Simulation summary

crystal	symmetry	case	functional	volume [Å³/atom]
bismuth selenide bromide	P21/m, no. 11	-	PET-MAD-S 1.6+D3(BJ) (machine-learned potential)	31.7
AuRh	P-6m2	-	HISS	16.2
BaIrSiO6	P312, no. 149	+1% uniaxial strain along [11-20]	DFT (r2SCAN)	13.9
NbZn	P21/m, no. 11	-	AM05	15.7
RuCuAl	P4/nmm	-	PET-MAD-S 1.6 (machine-learned potential)	12.8
Ge3N4	P31c	-	PET-OMAD-S (machine-learned potential)	12.4
Y4ZrCu	P4/mmm, no. 123	-	SevenNet-l3i5 (machine-learned potential)	27.1
Hf3ZrRh2	P4/mmm	-	DFT (r2SCAN)	18.9
Y3As2Bi	P-3m1, no. 164	+0.8% biaxial strain in the (0001) plane	OFR2	26.2
Hg2STe	P3m1, no. 156	-	PET-MAD-S 1.6 (machine-learned potential)	30.7
TiNb	Imma, no. 74	-	SOGGA	16.9
Ca3ZnN2O	P4/mmm, no. 123	-	DFT (r2SCAN)	15.4
In4S3SeTe2	R3m, no. 160	-	rVV10	26.6
Sr3Al2SnGe	Imm2, no. 44	-	BLYP	31.9
MgAgP	P4/nmm, no. 129	-	r2SCAN+rVV10	17.5
Mo2STe3	P-3m1, no. 164	-	BEEF-vdW	24.9
Sc4S	R-3m, no. 166	at 2 GPa	DFT-PBEsol	21.2
CrRh2Pt	C2/m, no. 12	-	SevenNet-0 (machine-learned potential)	14.2
CaGeF6	R-3	-	hybrid DFT (HSE06)	16.2
rock-salt magnesium selenide	Fm-3m, no. 225	+1.5% biaxial strain in the (110) plane	DFT-PBEsol	20.7
Ba2CaPbSe4	P2/m, no. 10	-	PET-OMat-S (machine-learned potential)	32.7
Sr2RuGa	R3m, no. 160	+1.5% biaxial strain in the (0001) plane	hybrid DFT (HSE06)	33.7
ErHBr2	P63/mmc, no. 194	-	rVV10	22.1
RbMgZnBO3Br2	R3	-	vdW-DF-cx	24.0